Task: estimate the r2SCAN result for orthorhombic NaCu<sub>2</sub>TaS<sub>4</sub> [Ama2, #40].
Answer: cohesive energy per atom with spin-orbit coupling (SOC) 4.41 eV/atom